DFT results

- LaSbO4 (I41/a), (001) surface, 8.7 Å film: optB88-vdW ionization potential (IP) 7.1 eV
- BiCaClO2 (010) (P21/m), slab thickness = 10.2 Å: SCAN+rVV10 ionization potential (IP) 5.7 eV
- GaInTe2 (P-3m1), two-dimensional crystal, 1-layer slab: optB88-vdW (remark: doubtful) ionization potential (IP) 5.5 eV
- O3ScV (10-11) (R-3), slab thickness = 8.5 Å: HSE ionization potential (IP) 4.5 eV
- CdO (P63/mmc), (0001) surface, 4.7 Å film: TASK ionization potential (IP) 5.0 eV
- chromium(III) oxide (010) (Immm), slab thickness = 3.9 Å: GGA-PBEsol (remark: not the ground state) ionization potential (IP) 4.0 eV
- AsBaCaCdP (100) (Cmc21), slab thickness = 8.7 Å: HSE ionization potential (IP) 4.0 eV
- silver antimony sulfide (001) (P2/c), slab thickness = 5.4 Å: GGA-PBEsol ionization potential (IP) 5.0 eV
- Sr2ZnPAs (Cmc21), (110) surface, 12.2 Å film: GGA-PBEsol ionization potential (IP) 2.7 eV
- calcium nitride hydride (110) (Fd-3m), slab thickness = 8.8 Å: GGA-PBEsol ionization potential (IP) 2.4 eV
- AlGaSe3, neutral Al_{Ga} defect in a sheet, 60 atoms/cell: rMS-RPBEl ionization potential (IP) 6.2 eV
- BGa2N3 (100) (Imm2), slab thickness = 4.4 Å: vdW-DF2 ionization potential (IP) 5.6 eV
- Ba2V2O7 (C2/m), (110) surface, 12.3 Å film: HSE12s ionization potential (IP) 6.9 eV
- WMoS3Te (Cm), sheet, 1 layer: r2SCAN+D3(BJ) (remark: doubtful) ionization potential (IP) 6.1 eV
- molybdenum ditelluride (P-6m2), two-dimensional crystal, 4 layers thick: DFT-LDA ionization potential (IP) 5.1 eV [measured: MoTe2 (P63/mmc): ionisation energy 4.9 eV ((0001) face, photoemission)]
- strontium dithionate (R3), two-dimensional crystal, 1-layer slab: r²SCAN ionization potential (IP) 8.4 eV